First-principles data

compound  space group  system  functional  result
tetragonal La2Ni4GeSb3  P-4m2, tetragonal  silicon substitutional on antimony (4-fold site), 1 in 12  HSE06  D(E) averaged from about 0.4 eV below to about 0.4 eV above E_F 0.382 states/eV per atom
AlB2-type ZrB2  -  sodium substitutional on zirconium, 25% Na  TPSS  D(E) averaged from about 0.4 eV below to about 0.4 eV above E_F 0.242 states/eV per atom
orthorhombic Y6PdCu5  Cmmm, orthorhombic  -  BEEF-vdW  D(E) averaged from about 0.4 eV below to about 0.4 eV above E_F 0.738 states/eV per atom
monoclinic HfZr3S6  C2/m, monoclinic  -  GGA-PBEsol  D(E) averaged from about 0.4 eV below to about 0.4 eV above E_F 0.382 states/eV per atom
cubic ScTaCr4  F-43m, cubic  -  optB86b-vdW  D(E) averaged from about 0.4 eV below to about 0.4 eV above E_F 0.698 states/eV per atom
cubic NpPd3  Pm-3m, cubic  zinc substitutional on palladium, 1 in 24  r²SCAN  D(E) averaged from about 0.4 eV below to about 0.4 eV above E_F 0.739 states/eV per atom; M_tot per cell 0.000 μB; maximum spin magnetic moment on a single atom 3.710 μB
L12 VPd3  -  platinum substitutional on palladium, 1 in 24  GGA-PBEsol  D(E) averaged from about 0.4 eV below to about 0.4 eV above E_F 1.001 states/eV per atom; spin polarization near the Fermi level 75.76 %; maximum spin magnetic moment on a single atom 1.312 μB
tetragonal MnPd5Bi  P4/mmm, tetragonal  -  SOGGA  D(E) averaged from about 0.4 eV below to about 0.4 eV above E_F 0.502 states/eV per atom; spin polarization near the Fermi level 22.45 %; maximum spin magnetic moment on a single atom 3.868 μB
tetragonal MnAgAl2  P4/mmm, tetragonal  copper substitutional on manganese, 1 in 8  HSE06  D(E) averaged from about 0.4 eV below to about 0.4 eV above E_F 0.258 states/eV per atom; spin polarization near the Fermi level -4.88 %; M_tot per cell 23.17 μB; maximum spin magnetic moment on a single atom 3.770 μB
orthorhombic PtSi  Pnma  Zr substituting for Pt, 1 in 16  r²SCAN  D(E) averaged from about 0.4 eV below to about 0.4 eV above E_F 0.281 states/eV per atom
orthorhombic Fe4Co3NiB4  Amm2, orthorhombic  neutral iron-site vacancy (site 2 of 3), 36-atom cell  r2SCAN+rVV10  D(E) averaged from about 0.4 eV below to about 0.4 eV above E_F 0.552 states/eV per atom; spin polarization near the Fermi level -52.11 %; M_tot per cell 39.06 μB; maximum spin magnetic moment on a single atom 2.747 μB
rhombohedral GeCr2VSe6  R3, rhombohedral  neutral vanadium-site vacancy, 40-atom cell  r²SCAN  D(E) averaged from about 0.4 eV below to about 0.4 eV above E_F 0.231 states/eV per atom; spin polarization near the Fermi level 46.99 %; M_tot per cell 29.04 μB; maximum spin magnetic moment on a single atom 3.090 μB